Computed values

* tetragonal dizirconium silicide (Zr2Si) (No. 140): RPBE + Boltzmann transport (remark: the same calculation in r2SCAN missed its lab check) phonon-limited electrical resistivity along a at 673 K 81.5 μΩ cm, c-axis phonon-limited resistivity at 673 K 29.1 μΩ cm, phonon-limited electrical resistivity at 673 K, averaged over directions 50.9 μΩ cm